## NbV₂ (Fd-3m, no. 227)
r2SCAN+rVV10 results
calculated band gap: 0.0 eV

## CdNiPtO₄ (P4₁22, no. 91)
r2SCAN+U results
net spin moment: 0.0 μB per atom

## Cu₂MoO₄ (C2/c, no. 15), temperature: 900, bands: hse06, carriers: electrons, doping: 19
strained cells' stresses (r2SCAN+U) results
longitudinal (P-wave) modulus fed into AMSET: 101 GPa

## CdGe2Se2 (P-3m1)
HSE06 hybrid DFT results
density: 5.49 g cm⁻³
formation energy ΔEcp relative to the most competing phases: 61 meV per atom

## Ba₃Al₆Si₂O₁₆ (C2, no. 5), temperature: 300
Boltzmann equation in the hybrid HSE06 results
HSE06 lattice thermal conductivity κ_lat at 300 K, averaged over x, y and z: 1.78 W m-1 K-1
lowest directional lattice thermal conductivity at 300 K from the Boltzmann transport equation with HSE06: 1.45 W m-1 K-1
ratio of maximum to minimum directional lattice thermal conductivity at 300 K from the Boltzmann transport equation with HSE06: 1.65
average fractional linewidth Γ/ω at T = 300 K from the HSE06 phonon BTE: 3.62 %
relative coherence contribution to the lattice thermal conductivity at 300 K (BTE, HSE06): 40.47 %

## (NF3)(CF4) (P21/c)
HSE06+D3 results
calculated smallest direct gap: 9.40 eV
density: 1.89 g cm⁻³
formation energy ΔEcp relative to the most competing phases: 0 meV per atom

## Zr3NiAl2N (Fd-3m), (211) surface, no spin
GGA-PBEsol results
surface energy: 2.2 J/m^2

## LuCuAl₄ (I4/mmm, no. 139)
r2SCAN meta-GGA results
density: 5.86 g cm⁻³
formation energy ΔEcp relative to the most competing phases: 25 meV per atom
energy of cohesion: 4.13 eV/atom
DOS at EF: 0.21 per eV per atom